Simulation summary

With transition-state theory on r2SCAN+rVV10, we obtain for the reaction [C8H17S]* + Hf(NMe2)4 → NMe2* + [C8H17S]Hf(NMe2)3 (Hf(NMe2)4 = tetrakis(dimethylamido)hafnium) at a full inhibitor layer of 1-octanethiol (bound by OctSH + OH* → C8H17S* + H2O; 4.2 per nm²), less one molecule per cell, on amorphous HfO2 with 6.7 OH per nm² (1.19 nm² cell, gas at 10 Pa) (remark: not checked against measurements; from a constrained structure, not a true saddle; one patch of a glass that a learned potential made; the products lie above the transition state; with estimated vibrations) an E$_{a}$(from adsorbed state, 250 °C) in the Arrhenius rate law of 0.69 eV, a lg(A/s⁻¹) for the forward reaction of the adsorbed reactant, T = 250 °C of 7.5, a decadic logarithm of the rate coefficient in s⁻¹ for reaction out of the adsorbed state at 250 °C of 0.9, a log10(k$_{rev}$/s⁻¹) at 250 °C of 12.8 and a decadic logarithm of the reaction probability per incident molecule at 250 °C of -12.3.